With hybrid DFT (HSE06), we obtain for a (100)-oriented surface of NbSn2 (space group I4/mcm) (d_slab = 10.3 Å) an electron work function of 4.60 eV.

With DFT (LDA), we obtain for Sn2TiTe3Se3 (space group P1) (remark: doubtful: it includes the strain energy of another functional's geometry) a ΔE_f of -0.39 eV per atom.